KZn2(BO3)Cl2 in R32; r²SCAN+rVV10; heat of formation: -2.06 eV/atom
Mn4AsCl5 in No. 12; r²SCAN+U+rVV10; heat of formation: -1.22 eV/atom
SbSeBr in Pnma; r²SCAN+rVV10; heat of formation: -0.49 eV/atom
La2NiWO6 in No. 14; r²SCAN; heat of formation: -2.72 eV/atom
Tl2O in No. 166; rev-vdW-DF2; heat of formation: -0.64 eV/atom; vs observed: formation enthalpy -178.7 kJ/mol (298 K)
NaLuW2O8 in No. 15; HSE; heat of formation: -2.51 eV/atom
La2S3 in Pnma; r²SCAN+D4; heat of formation: -2.55 eV/atom; vs observed: formation enthalpy -1184.1 kJ/mol (rhomb, 298 K)
SmRhSe in No. 216; GGA-PBE; heat of formation: -1.05 eV/atom
MnScRuO6 in No. 149; r²SCAN; heat of formation: -2.16 eV/atom
Cu3HgS3 in No. 115, nonmagnetic calculation; r²SCAN; heat of formation: -0.21 eV/atom
SmAgAs2 in No. 62; r²SCAN; heat of formation: -0.90 eV/atom
Li4NdTe3 in No. 166; r²SCAN; heat of formation: -1.31 eV/atom